CoAgCu₂ (Cmmm)
functional: EAM (force field)
bulk modulus: 123 GPa

TaGe (P63/mmc)
functional: revPBE
bulk modulus: 110 GPa